Mg$_{2}$Cd$_{3}$STe$_{4}$ [Cm], Al incorporated on the Cd sublattice (site 1 of 3), 1 in 9 by r²SCAN → a 14.91 Å, b-axis length 4.493 Å, unit cell dimension c 11.11 Å, avg. dopant–NN distance (4 neighbors) 2.570 Å, relative change in mean atomic volume -0.191 %
Pb2CdSTe2 [P-3m1], (11-20) surface, 10.8 Å film by DFT-LDA → electron affinity (EA) 4.15 eV
CaRuBN [P4/nmm], (100) surface, 5.4 Å film by r²SCAN → specific surface energy 1.76 J/m^2
Ni$_{2}$Ga$_{2}$Al [P$\bar{3}$m1] by GGA-PBEsol → ΔH$_{f}$ -0.52 eV per atom
PtZn$_{3}$ [Pm$\bar{3}$m], Co incorporated on the Pt sublattice, 1 in 8 by HISS → density of states within about 0.4 eV of the Fermi energy 0.261 states/eV per atom
HfTa$_{4}$Sb$_{4}$ [I4/m] by GGA-PBEsol → V/N 20.9 Å3/atom
CdHgAsBr [Pmma], sheet, 2 layers by r2SCAN+D3(BJ) → electron affinity (EA) 4.21 eV
MgSc$_{2}$Ru$_{4}$Al [P4/mmm], neutral Sc antisite on the Mg site, 32-atom cell, from the pure elements by HSE (remark: doubtful: it includes the strain energy of another functional's geometry) → defect formation energy -2.08 eV
Ni$_{2}$AuIn$_{4}$, (10-11) film, about 7 Å thick (on the ordered crystal's own axes), with Sn for the outermost In by GGA-PBEsol → electron work function 4.25 eV
tetragonal Cs2ThI4Br2 [I4/mmm] by GGA-PBEsol (remark: doubtful: the cell and its end members may not have kept one structure) → energy relative to the composition-weighted average of Cs$_{2}$ThI$_{6}$ and Cs$_{2}$ThBr$_{6}$ in their Fm$\bar{3}$m forms 1.692 meV/atom
AcAlS$_{3}$ [C2/m], As incorporated on the S sublattice (next to 2 Al), 1 in 18 by r²SCAN → net spin magnetisation per cell 1 μ_B, largest on-site spin moment 0.339 μ_B
zinc-blende BeS, Si incorporated on the S sublattice, 1 in 27 by r²SCAN → net spin magnetisation per cell 2 μ_B, largest on-site spin moment 0.503 μ_B
Li$_{3}$MgRh$_{4}$Zn$_{4}$ [Cm] by PET-MAD-S 1.6 (machine-learned potential) → V/N 13.4 Å3/atom
GdP, (001) film, about 8 Å thick by WC → density of states within about 0.2 eV of the Fermi energy 0.089 states/eV per atom, spin polarization around the Fermi energy 63.36 %, largest on-site spin moment 6.958 μ_B
GaB$_{2}$As$_{2}$Sb [Imm2] by mBEEF (remark: doubtful: it includes the strain energy of another functional's geometry) → ΔH$_{f}$ 0.08 eV per atom
HfZr$_{4}$Se$_{7}$Te$_{3}$ [P3m1] by r2SCAN+D3(BJ) → a 3.828 Å, unit cell dimension c 31.97 Å